According to ωB97M-V//ωB97X-D3(BJ), the gas-phase dissociation Hf(OMe)4(NCMe)⁻ → Hf(OMe)3(NCMe)⁻ + OCH3 (NCMe: acetonitrile) (remark: not checked against measurements) has a 0 K dissociation energy of 3.98 eV.

At the binary-encounter-Bethe (BEB) theory on Hartree-Fock orbitals with an ωB97M-V threshold level, gaseous BH2F (name: fluoroborane) (remark: not checked against measurements) shows a σ_ion (total, electron impact, 15 eV) of 0.185 Å², a σ_ion (total, electron impact, 20 eV) of 0.673 Å², a σ_ion (total, electron impact, 30 eV) of 1.82 Å², a σ_ion (total, electron impact, 50 eV) of 2.90 Å², a σ_ion (total, electron impact, 70 eV) of 3.26 Å² and a σ_ion (total, electron impact, 100 eV) of 3.34 Å².

According to RPBE on r²SCAN geometries, one impact of a neutral 25 eV Ar atom on clean (110) surface of tungsten (incident along the normal, aimed at a point 0.1 Å from the highest W atom, on a line that passes 0.10 Å from W at the top and 1.48 Å from W 2.1 Å below the top, slab at 0 K, at the moment of the greatest force on the projectile) (remark: not checked against measurements; one trajectory, not a mean) has a potential energy V (zero for the slab at rest with the projectile far away) of 22.09 eV.

At the transition-state theory on r²SCAN+rVV10 level, the ligand transfer O* + SF4 → O-SF3* + F*, which hands F to a top Cu atom (originally bonded to 1 O) on bare Cu2O(111) (1.24 nm² cell) (remark: not checked against measurements; a barrierless path may exist; much of the barrier may be the way back from a partly reacted state) shows a log10 of the rate per vacant site in s⁻¹ for barrier crossing from the gas phase, 1 Torr and 250 °C of 4.5, a log10 of the rate per vacant site in s⁻¹ for barrier crossing from the gas phase, 1 Torr and 350 °C of 4.1, a log10 of the rate constant (s⁻¹) from the adsorbed state at 150 °C of 5.3, a log10 of the rate constant (s⁻¹) from the adsorbed state at 250 °C of 6.7 and a log10 of the rate constant (s⁻¹) from the adsorbed state at 350 °C of 7.7.

According to r²SCAN on r²SCAN+rVV10 geometries, the reaction Si-F + H2 → Si-H + HF of one molecule with one Si-F bond in F-doped silicon oxide (SiOF) with 7 at.% F (amorphous Si₃₆F₈O₆₈ model) (mean over 3 typical bonds) (remark: the same calculation in r2SCAN+rVV10 missed its lab check on reaction energies; the glass is a bond-switching model) has an energy of reaction (referenced to the free gas and pristine glass, with the byproduct desorbed to the gas phase, negative when favorable) of 1.45 eV.

At the r2SCAN level, O vacancy near the amorphous SiO₂/amorphous InGaZnO₄ interface (model 2) (0.4 Å into the amorphous SiO2 from interface 1, total charge +1, reaction: H in the O vacancy → the vacancy + H on a nearby anion) (remark: one path at one site in one model; may include a change elsewhere in the stack; not checked against measurements) shows an activation barrier in the forward direction of 3.19 eV.

At the transition-state theory on HSE06-D3(BJ)//r²SCAN+rVV10 level, MoO2Cl2 adsorbed on a full inhibitor layer of butyltrihydroxysilane (bound by Si(nBu)(OH)3 + H* → SiC4H11O2* + H2O; 2.8 per nm²) on amorphous SiO2 with 4.1 OH per nm² (1.45 nm² cell) (remark: not checked against measurements; one patch of a glass that a learned potential made; the slab has a lower form; with estimated vibrations) shows an Ea(molecular desorption, 400 °C) in the Arrhenius rate law of 0.97 eV, a lg(k_des/s⁻¹), molecular desorption, T = 250 °C of 8.7, a lg(k_des/s⁻¹), molecular desorption, T = 400 °C of 10.8 and a lg(k_des/s⁻¹), molecular desorption, T = 550 °C of 12.1.

According to RPBE//rev-vdW-DF2, the MoCl₂(a) + H(a) → MoCl(a) + HCl(a) step on a β-Mo₂N(001) slab with both Mo and N in the terminating layer (remark: this method puts whole depositions too far uphill) has a reaction energy relative to isolated adsorbed species, without coadsorbate interactions of 1.97 eV.

According to transition-state theory with Eckart tunneling on r²SCAN-D4//ωB97X-D3(BJ) (ωB97X-V for some structures), MoOF₄ + SiH₃N(CH₃)₂ → MoO(N(CH₃)₂)F₃ + SiH₃F (ligand exchange, gas phase) (remark: not checked against measurements; overstated, as the saddle lies below the reactants) has a log10 of the high-pressure-limit rate constant (cm³ molecule⁻¹ s⁻¹) at 100 °C of -13.8, a log10 of the high-pressure-limit rate constant (cm³ molecule⁻¹ s⁻¹) at 200 °C of -14.3, a log10 of the high-pressure-limit rate constant (cm³ molecule⁻¹ s⁻¹) at 300 °C of -14.5 and a log10 of the high-pressure-limit rate constant (cm³ molecule⁻¹ s⁻¹) at 400 °C of -14.6.

At the transition-state theory on ωB97M-V//r²SCAN+rVV10 level, butanethiol adsorbed on NH₂/NH-terminated amorphous Si₃N₄ (4.3 NH₂/nm², 4.3 NH/nm²) (1.16 nm² cell) (remark: not checked against measurements; one patch of a glass that a learned potential made; the slab has a lower form) shows an Ea(molecular desorption, 250 °C) in the Arrhenius rate law of 0.67 eV, a lg(k_des/s⁻¹), molecular desorption, T = 150 °C of 9.4, a lg(k_des/s⁻¹), molecular desorption, T = 250 °C of 10.9, a lg(k_des/s⁻¹), molecular desorption, T = 350 °C of 11.9 and a lg(k_des/s⁻¹), molecular desorption, T = 450 °C of 12.7.

According to PBE0-D3(BJ)/SMD//B3LYP-D4, the Si–Ge bond oxidation reaction between SiH₂(GeH₃)-GeH₃ (cluster representation of SiGe) and the aqueous H₂O₂/HF system (3 further explicit waters, etchant at 1 mol/L, its parts already together, one-step oxidation) (remark: this method missed its lab check) has a Gibbs free energy of the reactant complex relative to the separated reactants at 25 °C of 24.4 kJ/mol, a Gibbs energy of the transition state relative to the separated reactants (Si-O forms, Ge-O forms, Si-Ge breaks, O-O breaks and 4 H transfers, 25 °C) of 113.7 kJ/mol and a relative Gibbs energy of the post-reaction complex (25 °C, separated reactants as zero) of -387.1 kJ/mol.

When LaCu2 (P6/mmm) is measured, a = 4.346, c = 3.807 Å (AlB2 type, X-ray powder diffraction). At the PBEsol level, LaCu2 (P6/mmm) shows an a of 4.2682 Å and a c-axis lattice parameter of 3.7694 Å.